- Sc4Ru3Ga (R-3m), (10-10) surface, 6.5 Å film: HSEsol (remark: doubtful: it includes the strain energy of another functional's geometry) surface energy 2.24 J/m²